Calculated properties

Calculations on CoNiTi$_2$ [Amm2, orthorhombic] with r²SCAN yield a cell volume per atom of 13 Å³/atom.